Computed values

Calculations on BaSrInTaO<sub>6</sub> (space group No. 139) with DFT-PBE (remark: doubtful: the cell and its end members may not have kept one structure) yield an enthalpy of mixing ΔH<sub>mix</sub> from the P4/mmm end members Ba<sub>2</sub>InTaO<sub>6</sub> and Sr<sub>2</sub>InTaO<sub>6</sub> of 3.106 meV per atom.